Relaxed structures from a DFT study of these cases:
- atomic B on the Si/Ti-terminated TiSi(210) surface; axes b < c < a, 1.0 B atoms/nm²
- subsurface interstitial B under the Si/Ti-terminated TiSi(210) surface; axes b < c < a, 1.0 B atoms/nm²
- inward diffusion of B at the Si/Ti-terminated TiSi(210) surface; axes b < c < a, 1.0 B atoms/nm²
- outward diffusion of B at the Si/Ti-terminated TiSi(210) surface; axes b < c < a, 1.0 B atoms/nm²
- the transition state for diffusion of B into the Si/Ti-terminated TiSi(210) surface; axes b < c < a, 1.0 B atoms/nm²

They can include metastable forms, forms that only their symmetry keeps from distorting, and reference structures, such as a clean host or a free molecule. Many lattices were held, and may come from another functional. Learned potentials proposed many of the starting structures, and made any amorphous part.

A slab (1 B, 40 Si and 40 Ti atoms), relaxed in rev-vdW-DF2 with the first 24 atoms held:
81
Lattice="10.9641 0 0 -4.5495 8.8918 0 0 0 24" pbc="T T F"
Si 2.249 3.132 5.5
Si 7.063 4.437 5.5
Si -0.026 7.578 5.5
Si 4.788 8.883 5.5
Ti 0.701 1.08 5.642
Ti 4.493 4.382 5.642
Ti -1.574 5.526 5.642
Ti 2.218 8.828 5.642
Ti 3.853 1.25 6.136
Ti 8.75 2.393 6.136
Ti 1.578 5.696 6.136
Ti 6.475 6.839 6.136
Si 6.18 2.338 6.278
Si 0.03 3.644 6.278
Si 3.905 6.785 6.278
Si -2.245 8.089 6.278
Si -0.157 1.901 7.926
Si 4.657 3.206 7.926
Si -2.432 6.347 7.926
Si 2.382 7.652 7.926
Ti 2.087 3.151 8.068
Ti 6.984 4.295 8.068
Ti -0.188 7.597 8.068
Ti 4.709 8.741 8.068
Ti 1.443 0.03 8.571
Ti 6.351 1.151 8.574
Ti -0.831 4.475 8.578
Ti 4.076 5.598 8.576
Si 3.772 1.111 8.695
Si 8.591 2.407 8.698
Si 1.495 5.559 8.694
Si 6.318 6.853 8.7
Si 8.409 0.678 10.363
Si 2.265 1.976 10.362
Si 6.135 5.122 10.366
Si -0.01 6.424 10.369
Ti -0.311 1.92 10.497
Ti 4.584 3.067 10.495
Ti -2.585 6.361 10.498
Ti 2.311 7.511 10.492
Ti 7.751 3.244 10.973
Ti 1.686 4.385 10.963
Ti 5.474 7.687 10.977
Ti -0.593 8.835 10.973
Si 6.199 1.197 11.145
Si -0.884 4.325 11.144
Si -3.159 8.765 11.133
Si 3.924 5.644 11.15
Si -0.127 0.757 12.757
Si 3.754 3.882 12.761
Si -2.405 5.218 12.774
Si 1.483 8.323 12.755
Ti 2.213 1.803 12.947
Ti 8.255 0.723 12.952
Ti 5.969 5.168 12.955
Ti -0.082 6.258 12.967
Ti 5.335 2.013 13.439
Ti -0.731 3.132 13.427
Ti -3.019 7.595 13.421
Si 7.641 3.159 13.539
Si 1.546 4.331 13.518
Ti 3.059 6.441 13.471
Si 5.356 7.594 13.547
Si -0.722 8.761 13.555
Ti -0.144 0.586 15.269
Ti 3.608 3.959 15.276
Ti -2.388 5.07 15.289
Ti 1.376 8.531 15.261
Si 1.375 2.645 15.423
Si 6.221 3.977 15.426
Si 3.95 8.405 15.428
Si -0.789 7.137 15.647
Ti 3.035 0.798 15.713
Ti 7.891 1.94 15.689
Ti 0.696 5.108 15.706
Ti 5.611 6.397 15.721
Si 5.26 1.949 16.131
Si -0.89 3.092 16.104
Si -3.112 7.593 16.103
Si 2.934 6.341 16.218
B 1.031 6.957 16.634

A slab (1 B, 40 Si and 40 Ti atoms), relaxed in rev-vdW-DF2 with the first 24 atoms held:
81
Lattice="10.9641 0 0 -4.5495 8.8918 0 0 0 24" pbc="T T F"
Si 2.249 3.132 5.5
Si 7.063 4.437 5.5
Si -0.026 7.578 5.5
Si 4.788 8.883 5.5
Ti 0.701 1.08 5.642
Ti 4.493 4.382 5.642
Ti -1.574 5.526 5.642
Ti 2.218 8.828 5.642
Ti 3.853 1.25 6.136
Ti 8.75 2.393 6.136
Ti 1.578 5.696 6.136
Ti 6.475 6.839 6.136
Si 6.18 2.338 6.278
Si 0.03 3.644 6.278
Si 3.905 6.785 6.278
Si -2.245 8.089 6.278
Si -0.157 1.901 7.926
Si 4.657 3.206 7.926
Si -2.432 6.347 7.926
Si 2.382 7.652 7.926
Ti 2.087 3.151 8.068
Ti 6.984 4.295 8.068
Ti -0.188 7.597 8.068
Ti 4.709 8.741 8.068
Ti 1.444 0.03 8.577
Ti 6.349 1.15 8.576
Ti -0.834 4.47 8.569
Ti 4.076 5.6 8.58
Si 3.768 1.116 8.691
Si 8.589 2.401 8.699
Si 1.501 5.552 8.699
Si 6.317 6.855 8.705
Si -0.018 6.42 10.331
Si 8.408 0.671 10.376
Si 2.259 1.982 10.365
Si 6.132 5.122 10.371
Ti -0.317 1.916 10.497
Ti 4.585 3.065 10.504
Ti -2.588 6.369 10.493
Ti 2.304 7.511 10.501
Ti -0.59 8.828 10.945
Ti 7.746 3.238 10.971
Ti 1.675 4.391 10.999
Ti 5.478 7.684 10.993
Si -0.893 4.315 11.132
Si -3.167 8.778 11.138
Si 6.198 1.187 11.153
Si 3.921 5.642 11.156
Si -2.423 5.208 12.745
Si -0.151 0.766 12.776
Si 3.732 3.886 12.772
Si 1.479 8.336 12.802
Ti 2.161 1.849 12.949
Ti -0.037 6.248 12.867
Ti 8.234 0.707 12.98
Ti 5.96 5.159 12.974
Ti 5.331 2.026 13.438
Ti -0.735 3.152 13.442
Ti -3.049 7.615 13.421
Si 7.63 3.141 13.531
Ti 3.069 6.439 13.461
Si -0.75 8.845 13.471
Si 1.534 4.36 13.613
Si 5.349 7.597 13.577
Si -1.058 7.012 14.973
Ti -0.155 0.599 15.298
Ti 3.617 3.931 15.286
Ti -2.497 5.004 15.264
Si 6.182 3.936 15.433
Ti 1.171 8.296 15.4
Si 1.344 2.714 15.478
Si 3.901 8.364 15.467
Ti 3.026 0.752 15.747
Ti 7.883 1.929 15.696
Ti 5.633 6.377 15.738
Ti 0.618 5.349 15.778
Si 5.274 1.875 16.113
Si -0.895 3.166 16.127
Si 2.992 6.271 16.127
Si -3.036 7.583 16.228
B -0.701 7.855 16.702

A slab (1 B, 40 Si and 40 Ti atoms), relaxed in rev-vdW-DF2 with the first 24 atoms held:
81
Lattice="10.9641 0 0 -4.5495 8.8918 0 0 0 24" pbc="T T F"
Si 2.249 3.132 5.5
Si 7.063 4.437 5.5
Si -0.026 7.578 5.5
Si 4.788 8.883 5.5
Ti 0.701 1.08 5.642
Ti 4.493 4.382 5.642
Ti -1.574 5.526 5.642
Ti 2.218 8.828 5.642
Ti 3.853 1.25 6.136
Ti 8.75 2.393 6.136
Ti 1.578 5.696 6.136
Ti 6.475 6.839 6.136
Si 6.18 2.338 6.278
Si 0.03 3.644 6.278
Si 3.905 6.785 6.278
Si -2.245 8.089 6.278
Si -0.157 1.901 7.926
Si 4.657 3.206 7.926
Si -2.432 6.347 7.926
Si 2.382 7.652 7.926
Ti 2.087 3.151 8.068
Ti 6.984 4.295 8.068
Ti -0.188 7.597 8.068
Ti 4.709 8.741 8.068
Ti 1.44 0.028 8.578
Ti 6.348 1.151 8.567
Ti -0.831 4.475 8.578
Ti 4.077 5.598 8.573
Si 3.768 1.111 8.697
Si 8.59 2.412 8.702
Si 1.496 5.558 8.698
Si 6.317 6.851 8.696
Si 8.408 0.678 10.351
Si 2.261 1.978 10.371
Si 6.134 5.122 10.367
Si -0.011 6.425 10.37
Ti -0.314 1.922 10.496
Ti 4.584 3.066 10.492
Ti -2.588 6.364 10.502
Ti 2.317 7.513 10.487
Ti 7.748 3.242 10.992
Ti 1.684 4.389 10.975
Ti 5.466 7.688 10.961
Ti -0.594 8.836 10.978
Si 6.196 1.2 11.131
Si -0.885 4.325 11.145
Si 3.924 5.636 11.139
Si -3.164 8.768 11.147
Si 1.455 8.328 12.736
Si -0.132 0.766 12.768
Si 3.747 3.875 12.759
Si -2.415 5.2 12.769
Ti 8.239 0.705 12.933
Ti 2.198 1.812 12.967
Ti 5.971 5.144 12.962
Ti -0.078 6.259 12.967
Ti 5.349 2.004 13.427
Ti -0.731 3.152 13.433
Ti 3.062 6.441 13.418
Ti -3.002 7.593 13.44
Si 1.546 4.337 13.549
Si 5.346 7.586 13.518
Si -0.727 8.797 13.549
Si 7.653 3.136 13.597
B 3.904 8.306 14.84
Ti 10.611 0.546 15.3
Ti 3.609 3.936 15.275
Ti -2.442 5.106 15.28
Ti 1.483 8.388 15.266
Si 1.292 2.697 15.434
Si -0.902 7.2 15.436
Si 6.214 3.946 15.463
Ti 2.971 0.837 15.701
Ti 7.92 1.703 15.689
Ti 0.688 5.252 15.693
Ti 5.551 6.458 15.713
Si 5.265 1.85 16.088
Si -0.95 3.178 16.083
Si 2.989 6.357 16.069
Si -3.167 7.634 16.087
Si 4.046 8.413 16.873

A slab (1 B, 40 Si and 40 Ti atoms), relaxed in rev-vdW-DF2 with the first 24 atoms held:
81
Lattice="10.9641 0 0 -4.5495 8.8918 0 0 0 24" pbc="T T F"
Si 2.249 3.132 5.5
Si 7.063 4.437 5.5
Si -0.026 7.578 5.5
Si 4.788 8.883 5.5
Ti 0.701 1.08 5.642
Ti 4.493 4.382 5.642
Ti -1.574 5.526 5.642
Ti 2.218 8.828 5.642
Ti 3.853 1.25 6.136
Ti 8.75 2.393 6.136
Ti 1.578 5.696 6.136
Ti 6.475 6.839 6.136
Si 6.18 2.338 6.278
Si 0.03 3.644 6.278
Si 3.905 6.785 6.278
Si -2.245 8.089 6.278
Si -0.157 1.901 7.926
Si 4.657 3.206 7.926
Si -2.432 6.347 7.926
Si 2.382 7.652 7.926
Ti 2.087 3.151 8.068
Ti 6.984 4.295 8.068
Ti -0.188 7.597 8.068
Ti 4.709 8.741 8.068
Ti 1.437 0.024 8.58
Ti 6.35 1.148 8.589
Ti -0.824 4.476 8.576
Ti 4.09 5.602 8.608
Si 3.768 1.114 8.699
Si 8.589 2.41 8.723
Si 1.508 5.554 8.696
Si 6.318 6.858 8.684
Si 8.413 0.662 10.39
Si 2.248 1.974 10.367
Si 6.112 5.094 10.369
Ti -2.459 6.436 10.394
Si 0.046 6.419 10.381
Ti -0.325 1.914 10.509
Ti 4.566 3.052 10.504
Ti 2.315 7.516 10.506
Ti 7.724 3.252 11.022
Ti 1.65 4.365 10.977
Ti 5.479 7.636 11.017
Ti -0.6 8.826 10.973
Si -0.903 4.325 11.14
Si -3.17 8.794 11.148
Si 6.189 1.19 11.17
Si 3.863 5.608 11.178
B 7.019 6.083 11.852
Si -0.188 0.726 12.774
Si 3.646 3.808 12.757
Si -2.439 5.171 12.805
Si 1.439 8.303 12.775
Ti 8.197 0.686 12.998
Ti 2.131 1.778 12.972
Ti -0.114 6.241 12.973
Ti 5.772 5.052 13.207
Ti -0.8 3.116 13.443
Ti -3.084 7.544 13.427
Ti 5.276 1.961 13.478
Ti 3.004 6.403 13.471
Si -0.784 8.745 13.543
Si 7.563 3.12 13.614
Si 1.473 4.304 13.555
Si 5.284 7.583 13.626
Ti -0.255 0.613 15.293
Ti 3.569 3.89 15.277
Ti -2.527 5.05 15.323
Ti 1.274 8.323 15.292
Si 1.274 2.697 15.459
Si -1.004 7.144 15.469
Si 3.856 8.338 15.494
Si 6.159 3.873 15.606
Ti 2.9 0.787 15.684
Ti 0.626 5.243 15.696
Ti 7.835 1.873 15.751
Ti 5.554 6.328 15.773
Si 5.192 1.782 16.149
Si -0.962 3.153 16.124
Si 2.917 6.248 16.147
Si -3.246 7.612 16.125

A slab (1 B, 40 Si and 40 Ti atoms), relaxed in rev-vdW-DF2 with the first 24 atoms held:
81
Lattice="10.9641 0 0 -4.5495 8.8918 0 0 0 24" pbc="T T F"
Si 2.249 3.132 5.5
Si 7.063 4.437 5.5
Si -0.026 7.578 5.5
Si 4.788 8.883 5.5
Ti 0.701 1.08 5.642
Ti 4.493 4.382 5.642
Ti -1.574 5.526 5.642
Ti 2.218 8.828 5.642
Ti 3.853 1.25 6.136
Ti 8.75 2.393 6.136
Ti 1.578 5.696 6.136
Ti 6.475 6.839 6.136
Si 6.18 2.338 6.278
Si 0.03 3.644 6.278
Si 3.905 6.785 6.278
Si -2.245 8.089 6.278
Si -0.157 1.901 7.926
Si 4.657 3.206 7.926
Si -2.432 6.347 7.926
Si 2.382 7.652 7.926
Ti 2.087 3.151 8.068
Ti 6.984 4.295 8.068
Ti -0.188 7.597 8.068
Ti 4.709 8.741 8.068
Ti 1.432 0.029 8.578
Ti 6.343 1.155 8.589
Ti -0.82 4.484 8.587
Ti 4.102 5.588 8.603
Si 3.75 1.097 8.678
Si 8.592 2.415 8.704
Si 1.51 5.563 8.704
Si 6.324 6.858 8.71
Si 8.425 0.678 10.38
Si 2.221 1.96 10.36
Ti 4.505 2.982 10.39
Si 6.138 5.112 10.443
Si 0.006 6.445 10.371
Ti -0.323 1.94 10.506
Ti -2.577 6.377 10.507
Ti 2.313 7.537 10.495
Ti 7.809 3.266 11.022
Ti 1.742 4.396 10.988
Ti 5.504 7.69 11.019
Ti -0.57 8.862 10.973
Si 6.211 1.219 11.148
Si -0.836 4.361 11.164
Si 3.922 5.701 11.154
Si -3.146 8.779 11.163
B 5.773 3.644 11.934
Si -0.099 0.838 12.782
Si 3.845 3.929 12.76
Si -2.335 5.291 12.798
Si 1.53 8.36 12.775
Ti 8.27 0.796 12.989
Ti 2.244 1.874 12.972
Ti -0.019 6.313 12.972
Ti 6.067 5.342 13.165
Ti 5.415 2.044 13.494
Ti -0.687 3.215 13.474
Ti 3.138 6.481 13.465
Ti -2.963 7.68 13.48
Si 7.706 3.243 13.615
Si 1.6 4.392 13.568
Si 5.382 7.732 13.613
Si -0.68 8.845 13.555
Ti -0.141 0.72 15.3
Ti 3.668 3.988 15.283
Ti -2.408 5.158 15.318
Ti 1.383 8.444 15.286
Si 1.386 2.8 15.465
Si -0.891 7.246 15.465
Si 3.966 8.457 15.504
Si 6.257 4.003 15.551
Ti 3.023 0.903 15.709
Ti 7.936 1.994 15.739
Ti 0.739 5.342 15.712
Ti 5.668 6.459 15.76
Si -0.852 3.264 16.146
Si 3.034 6.358 16.134
Si 5.305 1.905 16.169
Si -3.124 7.723 16.15

A slab (1 B, 40 Si and 40 Ti atoms), relaxed in rev-vdW-DF2 with the first 24 atoms held:
81
Lattice="10.9641 0 0 -4.5495 8.8918 0 0 0 24" pbc="T T F"
Si 2.249 3.132 5.5
Si 7.063 4.437 5.5
Si -0.026 7.578 5.5
Si 4.788 8.883 5.5
Ti 0.701 1.08 5.642
Ti 4.493 4.382 5.642
Ti -1.574 5.526 5.642
Ti 2.218 8.828 5.642
Ti 3.853 1.25 6.136
Ti 8.75 2.393 6.136
Ti 1.578 5.696 6.136
Ti 6.475 6.839 6.136
Si 6.18 2.338 6.278
Si 0.03 3.644 6.278
Si 3.905 6.785 6.278
Si -2.245 8.089 6.278
Si -0.157 1.901 7.926
Si 4.657 3.206 7.926
Si -2.432 6.347 7.926
Si 2.382 7.652 7.926
Ti 2.087 3.151 8.068
Ti 6.984 4.295 8.068
Ti -0.188 7.597 8.068
Ti 4.709 8.741 8.068
Ti 1.443 0.03 8.577
Ti 6.351 1.151 8.566
Ti -0.832 4.476 8.577
Ti 4.078 5.597 8.575
Si 3.769 1.112 8.693
Si 8.592 2.407 8.697
Si 1.496 5.558 8.697
Si 6.317 6.853 8.702
Si 8.414 0.674 10.362
Si 2.263 1.978 10.367
Si 6.136 5.123 10.373
Si -0.011 6.426 10.37
Ti -0.311 1.923 10.5
Ti 4.581 3.07 10.487
Ti -2.588 6.367 10.5
Ti 2.315 7.509 10.49
Ti 7.757 3.242 10.972
Ti 1.687 4.39 10.976
Ti 5.477 7.685 10.983
Ti -0.596 8.837 10.965
Si 6.202 1.193 11.125
Si -0.882 4.329 11.146
Si 3.926 5.642 11.145
Si -3.163 8.771 11.144
Si 1.466 8.329 12.74
Si -0.137 0.766 12.768
Si 3.74 3.884 12.76
Si -2.42 5.217 12.768
Ti 8.243 0.703 12.952
Ti 2.193 1.828 12.961
Ti 5.956 5.15 12.982
Ti -0.092 6.274 12.971
Ti 5.363 2.001 13.414
Ti -0.721 3.157 13.435
Ti 3.056 6.466 13.428
Ti -3.011 7.608 13.447
Si 7.671 3.14 13.532
Si 1.541 4.357 13.55
Si -0.74 8.805 13.534
Si 5.362 7.597 13.563
Ti 1.327 8.458 15.235
Ti -0.198 0.643 15.276
Ti 3.598 3.901 15.292
Ti -2.49 5.097 15.279
Si 1.314 2.72 15.446
Si 6.158 3.858 15.386
Si 3.915 8.384 15.446
Si -0.939 7.216 15.451
B 5.373 1.844 15.626
Ti 3.173 0.971 15.72
Ti 7.786 1.91 15.709
Ti 0.665 5.28 15.692
Ti 5.604 6.34 15.716
Si -0.945 3.174 16.101
Si 2.955 6.306 16.089
Si -3.172 7.676 16.109
Si 4.962 2.803 17.336

A slab (1 B, 40 Si and 40 Ti atoms), relaxed in rev-vdW-DF2 with the first 24 atoms held:
81
Lattice="10.9641 0 0 -4.5495 8.8918 0 0 0 24" pbc="T T F"
Si 2.249 3.132 5.5
Si 7.063 4.437 5.5
Si -0.026 7.578 5.5
Si 4.788 8.883 5.5
Ti 0.701 1.08 5.642
Ti 4.493 4.382 5.642
Ti -1.574 5.526 5.642
Ti 2.218 8.828 5.642
Ti 3.853 1.25 6.136
Ti 8.75 2.393 6.136
Ti 1.578 5.696 6.136
Ti 6.475 6.839 6.136
Si 6.18 2.338 6.278
Si 0.03 3.644 6.278
Si 3.905 6.785 6.278
Si -2.245 8.089 6.278
Si -0.157 1.901 7.926
Si 4.657 3.206 7.926
Si -2.432 6.347 7.926
Si 2.382 7.652 7.926
Ti 2.087 3.151 8.068
Ti 6.984 4.295 8.068
Ti -0.188 7.597 8.068
Ti 4.709 8.741 8.068
Ti 1.443 0.03 8.576
Ti 6.35 1.151 8.576
Ti -0.834 4.475 8.572
Ti 4.076 5.598 8.577
Si 3.77 1.114 8.695
Si 8.591 2.405 8.697
Si 1.496 5.557 8.695
Si 6.316 6.854 8.7
Si 8.412 0.677 10.37
Si 2.264 1.977 10.369
Si 6.135 5.123 10.368
Si -0.009 6.422 10.364
Ti -0.312 1.919 10.497
Ti 4.587 3.065 10.498
Ti -2.587 6.368 10.491
Ti 2.316 7.508 10.488
Ti 7.75 3.238 10.968
Ti 1.688 4.388 10.973
Ti 5.476 7.687 10.979
Ti -0.593 8.832 10.964
Si 6.198 1.197 11.148
Si -0.883 4.322 11.135
Si -3.163 8.771 11.143
Si 3.928 5.641 11.152
Si -2.415 5.21 12.746
Si 1.472 8.323 12.741
Si -0.143 0.77 12.768
Si 3.763 3.873 12.77
Ti -0.079 6.252 12.95
Ti 8.241 0.697 12.973
Ti 2.197 1.816 12.964
Ti 5.97 5.162 12.961
Ti -0.72 3.167 13.434
Ti -3.02 7.593 13.433
Ti 5.339 1.985 13.462
Si 7.641 3.146 13.525
Si 1.566 4.34 13.546
Ti 3.072 6.455 13.455
Si -0.748 8.786 13.524
Si 5.351 7.608 13.562
Ti 1.26 8.228 15.23
Ti -0.223 0.644 15.279
Ti 3.636 3.888 15.291
Ti -2.479 5.079 15.253
Si 1.354 2.71 15.435
Si 6.204 3.931 15.425
Si -1.01 7.134 15.415
Si 3.883 8.419 15.625
Ti 2.982 0.796 15.704
Ti 7.978 2.028 15.713
Ti 0.689 5.276 15.675
Ti 5.577 6.363 15.7
Si -0.841 3.239 16.122
Si 2.988 6.246 16.117
Si -3.219 7.636 16.105
Si 5.327 1.759 16.207
B 6.855 0.525 16.64

A slab (1 B, 40 Si and 40 Ti atoms), relaxed in rev-vdW-DF2 with the first 24 atoms held:
81
Lattice="10.9641 0 0 -4.5495 8.8918 0 0 0 24" pbc="T T F"
Si 2.249 3.132 5.5
Si 7.063 4.437 5.5
Si -0.026 7.578 5.5
Si 4.788 8.883 5.5
Ti 0.701 1.08 5.642
Ti 4.493 4.382 5.642
Ti -1.574 5.526 5.642
Ti 2.218 8.828 5.642
Ti 3.853 1.25 6.136
Ti 8.75 2.393 6.136
Ti 1.578 5.696 6.136
Ti 6.475 6.839 6.136
Si 6.18 2.338 6.278
Si 0.03 3.644 6.278
Si 3.905 6.785 6.278
Si -2.245 8.089 6.278
Si -0.157 1.901 7.926
Si 4.657 3.206 7.926
Si -2.432 6.347 7.926
Si 2.382 7.652 7.926
Ti 2.087 3.151 8.068
Ti 6.984 4.295 8.068
Ti -0.188 7.597 8.068
Ti 4.709 8.741 8.068
Ti 1.443 0.03 8.577
Ti 6.352 1.151 8.566
Ti -0.832 4.476 8.578
Ti 4.078 5.597 8.574
Si 3.769 1.112 8.692
Si 8.593 2.407 8.698
Si 1.496 5.558 8.698
Si 6.316 6.853 8.702
Si 8.414 0.674 10.362
Si 2.263 1.978 10.366
Si 6.135 5.123 10.372
Si -0.012 6.426 10.371
Ti -0.312 1.922 10.501
Ti 4.581 3.07 10.487
Ti -2.589 6.367 10.501
Ti 2.314 7.509 10.49
Ti 7.756 3.241 10.972
Ti 1.686 4.39 10.976
Ti 5.477 7.686 10.983
Ti -0.598 8.837 10.963
Si 6.202 1.193 11.124
Si -0.883 4.329 11.146
Si 3.925 5.643 11.145
Si -3.164 8.771 11.144
Si 1.464 8.329 12.738
Si -0.139 0.765 12.769
Si 3.737 3.886 12.76
Si -2.421 5.216 12.768
Ti 8.242 0.702 12.953
Ti 2.192 1.828 12.96
Ti 5.955 5.15 12.978
Ti -0.093 6.274 12.972
Ti 5.359 2.002 13.411
Ti -0.721 3.157 13.435
Ti 3.055 6.467 13.428
Ti -3.014 7.607 13.446
Si 7.671 3.136 13.532
Si -0.743 8.804 13.532
Si 1.54 4.357 13.552
Si 5.359 7.596 13.564
Ti 1.324 8.459 15.233
Ti -0.2 0.64 15.277
Ti 3.602 3.893 15.293
Ti -2.487 5.099 15.278
Si 1.313 2.72 15.446
Si 6.159 3.865 15.368
Si 3.913 8.384 15.449
Si -0.94 7.217 15.455
B 5.357 1.846 15.62
Ti 3.171 0.971 15.719
Ti 7.775 1.91 15.717
Ti 0.661 5.279 15.693
Ti 5.601 6.341 15.717
Si -0.949 3.172 16.102
Si 2.954 6.302 16.089
Si -3.175 7.674 16.11
Si 5.03 2.822 17.338

A slab (1 B, 40 Si and 40 Ti atoms), relaxed in rev-vdW-DF2 with the first 24 atoms held:
81
Lattice="10.9641 0 0 -4.5495 8.8918 0 0 0 24" pbc="T T F"
Si 2.249 3.132 5.5
Si 7.063 4.437 5.5
Si -0.026 7.578 5.5
Si 4.788 8.883 5.5
Ti 0.701 1.08 5.642
Ti 4.493 4.382 5.642
Ti -1.574 5.526 5.642
Ti 2.218 8.828 5.642
Ti 3.853 1.25 6.136
Ti 8.75 2.393 6.136
Ti 1.578 5.696 6.136
Ti 6.475 6.839 6.136
Si 6.18 2.338 6.278
Si 0.03 3.644 6.278
Si 3.905 6.785 6.278
Si -2.245 8.089 6.278
Si -0.157 1.901 7.926
Si 4.657 3.206 7.926
Si -2.432 6.347 7.926
Si 2.382 7.652 7.926
Ti 2.087 3.151 8.068
Ti 6.984 4.295 8.068
Ti -0.188 7.597 8.068
Ti 4.709 8.741 8.068
Ti 1.438 0.026 8.589
Ti 6.345 1.153 8.577
Ti -0.835 4.476 8.577
Ti 4.063 5.596 8.579
Si 6.317 6.834 8.648
Si 3.768 1.114 8.703
Si 8.586 2.417 8.692
Si 1.484 5.555 8.696
Si 8.396 0.705 10.341
Si 2.264 1.994 10.374
Si 6.133 5.138 10.362
Si -0.015 6.423 10.381
Ti -0.317 1.921 10.499
Ti 4.583 3.077 10.521
Ti -2.592 6.376 10.495
Ti 2.329 7.514 10.528
Ti 5.58 7.756 10.849
Ti 7.726 3.238 10.972
Ti 1.654 4.385 10.981
Ti -0.592 8.837 10.983
Si -0.917 4.319 11.148
Si 6.188 1.184 11.16
Si 3.897 5.624 11.161
Si -3.121 8.795 11.163
B 3.967 7.352 12.179
Si -0.148 0.77 12.762
Si 3.692 3.866 12.806
Si -2.47 5.198 12.759
Si 1.41 8.313 12.795
Ti 8.211 0.67 12.959
Ti 2.167 1.801 12.974
Ti 5.899 5.169 12.963
Ti -0.129 6.24 12.981
Ti -0.807 3.132 13.445
Ti -3.047 7.587 13.432
Ti 5.289 1.979 13.457
Si 7.578 3.13 13.544
Si 1.451 4.265 13.553
Si 5.327 7.585 13.605
Si -0.778 8.772 13.567
Ti 2.862 6.356 13.68
Ti -0.293 0.616 15.262
Ti 3.536 3.888 15.323
Ti -2.532 5.063 15.267
Ti 1.279 8.342 15.315
Si 6.131 3.9 15.438
Si 1.25 2.694 15.47
Si -1.01 7.148 15.466
Si 3.855 8.337 15.576
Ti 2.899 0.803 15.709
Ti 7.822 1.89 15.698
Ti 0.654 5.253 15.703
Ti 5.529 6.325 15.745
Si 5.197 1.815 16.126
Si -0.988 3.174 16.115
Si -3.264 7.614 16.095
Si 2.943 6.242 16.308

A slab (1 B, 40 Si and 40 Ti atoms), relaxed in rev-vdW-DF2 with the first 24 atoms held:
81
Lattice="10.9641 0 0 -4.5495 8.8918 0 0 0 24" pbc="T T F"
Si 2.249 3.132 5.5
Si 7.063 4.437 5.5
Si -0.026 7.578 5.5
Si 4.788 8.883 5.5
Ti 0.701 1.08 5.642
Ti 4.493 4.382 5.642
Ti -1.574 5.526 5.642
Ti 2.218 8.828 5.642
Ti 3.853 1.25 6.136
Ti 8.75 2.393 6.136
Ti 1.578 5.696 6.136
Ti 6.475 6.839 6.136
Si 6.18 2.338 6.278
Si 0.03 3.644 6.278
Si 3.905 6.785 6.278
Si -2.245 8.089 6.278
Si -0.157 1.901 7.926
Si 4.657 3.206 7.926
Si -2.432 6.347 7.926
Si 2.382 7.652 7.926
Ti 2.087 3.151 8.068
Ti 6.984 4.295 8.068
Ti -0.188 7.597 8.068
Ti 4.709 8.741 8.068
Ti 1.449 0.026 8.583
Ti 6.36 1.15 8.593
Ti -0.846 4.47 8.56
Ti 4.068 5.599 8.603
Si 3.787 1.105 8.693
Si 8.591 2.404 8.707
Si 1.486 5.562 8.668
Si 6.309 6.858 8.708
Si -0.048 6.411 10.319
Si 8.42 0.676 10.389
Si 2.293 1.921 10.351
Si 6.141 5.137 10.374
Ti -0.304 1.915 10.497
Ti 4.573 3.098 10.509
Ti -2.591 6.38 10.496
Ti 2.278 7.518 10.497
Ti 1.624 4.285 10.847
Ti 7.755 3.258 10.989
Ti 5.499 7.699 11.013
Ti -0.555 8.828 10.984
Si -0.905 4.322 11.137
Si 6.212 1.222 11.174
Si 3.895 5.664 11.207
Si -3.138 8.771 11.159
B 2.022 5.944 12.107
Si -0.081 0.834 12.783
Si 3.833 3.88 12.801
Si -2.393 5.253 12.767
Si 1.555 8.354 12.812
Ti -0.05 6.313 12.926
Ti 8.299 0.762 13.006
Ti 2.243 1.885 12.954
Ti 5.98 5.23 12.982
Ti 5.414 2.034 13.484
Ti -0.681 3.219 13.454
Si 1.624 4.438 13.523
Ti -2.923 7.652 13.46
Si 7.682 3.213 13.57
Si 5.483 7.694 13.611
Si -0.662 8.853 13.559
Ti 3.25 6.588 13.687
Ti -0.111 0.716 15.309
Ti 3.655 4.025 15.294
Ti -2.409 5.153 15.277
Ti 1.413 8.443 15.317
Si 1.397 2.798 15.483
Si 6.254 3.998 15.475
Si -0.873 7.236 15.458
Si 4.008 8.458 15.562
Ti 3.032 0.898 15.702
Ti 7.951 1.996 15.718
Ti 0.775 5.342 15.717
Ti 5.677 6.431 15.761
Si 5.319 1.916 16.147
Si -0.84 3.278 16.123
Si -3.11 7.703 16.132
Si 3.051 6.358 16.289
